Simulation summary

| Crystal | Space group | System | Functional | Pd nearest-neighbour distance at the dislocation core (q = 0) [Å] | q_Löwdin(Pd) at the dislocation core, defect charge q = 0 [e] | Lowest-energy site to core center distance (q = 0) [Å] | Excess Voronoi volume, in the undecorated dislocation core, of the lowest-energy site for defect charge 0 [%] |
|---|---|---|---|---|---|---|---|
| Ge | Fd-3m, cubic | Pd interstitial at the perfect screw dislocation, Burgers vector 1/2⟨110⟩, line along ⟨110⟩, core structure: glide set, reconstructed with a double period, one defect per 16.1 Å of line | r2SCAN meta-GGA | 2.42 | 0.33 | 0.8 | 5.4 |